Crystal; System; Method; Remark; Result
the gas-phase dissociation Pt(MeCp)Me2 → Pt(MeCp)Me + CH3; -; ωB97M-V//ωB97X-D3(BJ); "not checked against measurements; a ground state's spin is unsure"; energy required to break the bond at T = 0 K 2.59 eV
gaseous InMe2(CH2SiMe3); name: dimethyl(trimethylsilylmethyl)indium; B2GP-PLYP-D3(BJ)//ωB97X-D3(BJ); not checked against measurements; "IE_v 8.47 eV; adiabatic ionization energy (AIE) 7.64 eV; adiabatic electron affinity 0.38 eV; vertical detachment energy of the anion 1.09 eV"